Within PBEsol, the band of the Si-O stretch of OH bonded to Si (mixed with the bend of OH bonded to Si; motion of the slab's own bonds; the lower in wavenumber of 2 such; one mode per cell) at the reacting site before the step O-MoOCl3* + H2S → O-MoOCl2(SH)* + HCl (earlier: MoOCl4 binds at O-H and loses Cl as HCl) on α-cristobalite SiO2(101) with a single-silanol density of 4.9 nm⁻² (1.6 nm² cell) (remark: not checked against measurements; less sure, as it couples to atoms that were held; rough, from few k-points) is found to have an in-plane IR intensity per cell (x + y) of 720 km/mol.